Computed values

tetragonal Ni4ScSn6 (I-42m) by r2SCAN -> absorptive part ε_2 of the interband dielectric function averaged from 800 to 2500 nm 34
orthorhombic HfNTi (Cmmm) by r2SCAN -> hafnium 5d occupation number per atom 2.8, centre of gravity of the occupied Hf 5d states with respect to the Fermi energy -2.47 eV, titanium 3d occupation number per atom 2.7, centre of gravity of the occupied Ti 3d states with respect to the Fermi energy -2.01 eV, nitrogen 2p occupation number per atom 4.1, centre of gravity of the occupied N 2p states with respect to the Fermi energy -5.33 eV
TcBr2 (C2/m) by r2SCAN+rVV10 -> atomic volume 26.9 Å³ per atom
tetragonal Pt3Zn (I4/mmm) by r2SCAN -> PDOS(E_F) of platinum 5d orbitals per eV per atom of Pt 0.82, PDOS(E_F) of zinc 3d orbitals per eV per atom of Zn 0.009